DFT results

compound	space group	method	result
Rb4La3NpSe8	#166	r2SCAN+rVV10	me* in the ab plane 0.62 m_0; effective mass of electrons along the crystallographic c axis 0.81 m_0
K3PrAc2Se6	C2/m	r2SCAN+rVV10	electron effective mass along b 0.46 m_0; electron effective mass at 10° from c* 0.58 m_0; electron effective mass at 10° from the a axis 0.76 m_0
BiNiO3	#146	r2SCAN+U	me* in the ab plane 1.6 m_0; effective mass of electrons along the crystallographic c axis 3.6 m_0
Ba(O2)3	C2/c	r²SCAN	electron effective mass at 14° from the a axis 3.4 m_0; electron effective mass along b 8.2 m_0; electron effective mass at 14° from c* 10 m_0
Sr2NpMoO6	#14	r2SCAN+U	me* at 3° from the (100) plane normal 11 m_0; electron effective mass at 3° from the c axis 11 m_0; electron effective mass along b 13 m_0
C6H4Cl2MnN2	#14	r2SCAN+rVV10	me* at 2° from the (100) plane normal 1.6 m_0; electron effective mass at 2° from the c axis 2.9 m_0; electron effective mass along b 6.7 m_0
Li2AcInO4	#121	r²SCAN	me* in the ab plane 0.48 m_0; effective mass of electrons along the crystallographic c axis 0.33 m_0
LiNi2P3O10	P21/m	r2SCAN+U	effective electron mass at 3° to the [10−1] direction 44 m_0